Simulation summary

Be6B2S (space group Immm, orthorhombic) by r²SCAN -> formation energy from the elements -0.1 eV per atom
strontium cyanamide (space group Pnma, orthorhombic) by DD-r2SCANH with spin-orbit coupling -> calculated energy band gap 6.0 eV
Ca2Te7O16 (001) surface (space group C2, monoclinic) by r²SCAN -> E_vac − E_VBM 6.1 eV
famatinite Cu3SbS4 (102) surface (space group I-42m, tetragonal) by r²SCAN -> E_surf 0.3 J/m²